First-principles data

- monoclinic HfO2 in P21/c, vacancy of Hf, net spin 1 μB at charge -1 and 0 μB at charge -2, in a metastable form at charge -2: DD-r2SCAN + one-dimensional multiphonon theory with HSE06 coupling (remark: one charge is never the lowest (negative U); one vibration describes it poorly; depends on where the coupling is taken; such values missed their lab check badly, and real capture can be far faster) electron-capture cross section of the -1 charge state at room temperature, direct multiphonon process 2.5e-23 cm²